Q: What does HSE06 give for Al on Sb's site in BiSbTe3 in P2/m (an ordered alloy) (remark: a further charge may be stable; this method missed its lab check)?
A: The single stable charge state of the dopant is 0.00 e.